reaction Ru(EtCp)(dmpd)* → Ru(CH3C(CH2)CHC(CH2)CH2)(EtCp)* + H* on Ru(10-15) precovered with 5.9 CO per nm², 1.69 nm² cell, dmpd: 2,4-dimethylpentadienyl
functional: RPBE//rev-vdW-DF2
remark: the reactant is unbound in this method, so this means little
activation energy from the adsorbed reactant: 0.14 eV

H loss from cyclo[CCH2CHCHCCH2CHCH]* to the surface, giving cyclo[CCH2CHCHCCHCHCH]* + H*, on Rh(100)
functional: optB88-vdW//rev-vdW-DF2
remark: the same calculation in rev-vdW-DF2 missed its lab check
activation energy from the adsorbed reactant: 0.62 eV

HCOOH* → CHOH* + O* on Mo(321) precovered with 2.7 CH2CHCH2/nm², 1.11 nm² cell
functional: r2SCAN+rVV10//rev-vdW-DF2
remark: the same calculation in rev-vdW-DF2 missed its lab check on clean surfaces' barriers
activation energy from the adsorbed reactant: 0.28 eV
reverse barrier height, E_b,rev, from products at infinite separation on the surface: 1.26 eV
ΔE_a,app (covered − clean), with gas-phase reference states: 0.01 eV

breakdown of CH3C already adsorbed on iridium (100) into CH3* and adsorbed C
functional: r2SCAN+rVV10//rev-vdW-DF2
remark: the same calculation in rev-vdW-DF2 missed its lab check
activation energy from the adsorbed reactant: 1.47 eV